Calculated properties

r²SCAN predicts that MgSiAs2 (Pna21) has an orientationally averaged coefficient of linear thermal expansion α_L at 300 K from fully quasiharmonic r²SCAN calculations of 5.4 ppm/°C, a fraction of the positive contribution to thermal expansion canceled by modes with negative Grüneisen parameters at 300 K (r2SCAN) of 20 %, a lowest linear thermal expansion coefficient in any direction at 300 K (r2SCAN) of 3.4 ppm/°C, a r2SCAN linear thermal expansion coefficient (LTEC) along the direction of maximum expansion at 300 K of 9.1 ppm/°C and a minimum axial CTE at 300 K (r2SCAN) of 3.4 ppm/°C. r2SCAN+rVV10 gives NbRhGe (F-43m, no. 216) an orientationally averaged coefficient of linear thermal expansion α_L at 300 K from fully quasiharmonic r²SCAN calculations of 6.1 ppm/°C and a fraction of the positive contribution to thermal expansion canceled by modes with negative Grüneisen parameters at 300 K (r2SCAN) of 0.00 %. r²SCAN predicts that CrZrV2O6 (R3, no. 146) has an orientationally averaged coefficient of linear thermal expansion α_L at 300 K from fully quasiharmonic r²SCAN calculations of 5.1 ppm/°C, a fraction of the positive contribution to thermal expansion canceled by modes with negative Grüneisen parameters at 300 K (r2SCAN) of 1 % and a r2SCAN lattice thermal conductivity to linear CTE ratio κ_L/α at 300 K of 3.12 MW/m. r²SCAN gives BaSrF4 (P4/mmm, no. 123) an orientationally averaged coefficient of linear thermal expansion α_L at 300 K from fully quasiharmonic r²SCAN calculations of 20.9 ppm/°C, a fraction of the positive contribution to thermal expansion canceled by modes with negative Grüneisen parameters at 300 K (r2SCAN) of 0.00 % and a thermal expansion mismatch (r2SCAN mean α_L at 300 K vs. 17 × 10⁻⁶/K) of 1.8 ppm/°C. r²SCAN gives Ni4SiB (Pnma) an orientationally averaged coefficient of linear thermal expansion α_L at 300 K from fully quasiharmonic r²SCAN calculations of 12.3 ppm/°C and a fraction of the positive contribution to thermal expansion canceled by modes with negative Grüneisen parameters at 300 K (r2SCAN) of 0.00 %.